formula & symmetry & case & method & average lattice parameter a referred to the host unit cell [Å] \\
\hline
Mo & Im$\bar{3}$m, cubic & ordered substitutional alloy with Mn occupying 1/16 of the Mo sites, Mo$_{15}$Mn (Pm-3m), neutral cell & RPBE & 3.165 \\
Cu & Fm$\bar{3}$m, cubic & ordered substitutional alloy with Os occupying 1/16 of the Cu sites, neutral Im-3m Cu$_{15}$Os cell & DFT-PBEsol & 3.586 \\
W & Im$\bar{3}$m, cubic & ordered substitutional alloy with Ta occupying 1/16 of the W sites, W$_{15}$Ta (Pm-3m), neutral cell & DFT-PBEsol & 3.160 \\